Crystal, Symmetry, Theory, V/N [Å3/atom]
Na2LiRhH6, P-3m1, PBEsol, 11.4